Simulation summary

Within r2SCAN meta-GGA, Ga3MnNb2 (space group R-3m) (remark: metallic, and in good metals electrons carry most of the heat) is found to have a B/G of 1.52, a P-wave velocity V_P of 5.96 km/s, a transverse acoustic velocity of 3.53 km/s, an average speed of sound of 3.91 km/s, a characteristic Debye temperature Θ of 469 K and a κ_ph,min of 1.2 W/mK.
Within r2SCAN meta-GGA, CuPd4Sn (space group C2/m) is found to have a Pd 4d orbital occupancy per atom of 9.4, an occupied Pd 4d band centre relative to E_F of -2.76 eV, a Cu 3d orbital occupancy per atom of 9.8, an occupied Cu 3d band centre relative to E_F of -2.41 eV, a Sn 5s orbital occupancy per atom of 1.3 and an occupied Sn 5s band centre relative to E_F of -8.26 eV.
OSSrZn (space group Pca2_1) was studied in r2SCAN meta-GGA, where its energy above the convex hull equals 35 meV per atom, its cohesive energy (E_coh) equals 4.28 eV per atom and its ρ equals 4.27 g cm⁻³.
Within r2SCAN meta-GGA, Ag2Sn2Sr (space group C2/m) is found to have a ρ of 7.00 g cm⁻³.